A randomly mixed alloy of GdTi0.25Sc0.75O3 [No. 62] was studied in r²SCAN+U, where its average magnitude of the local Gd spin moment (atomic spheres) equals 6.84 μB and its average magnitude of the local Ti spin moment (atomic spheres) equals 0.66 μB.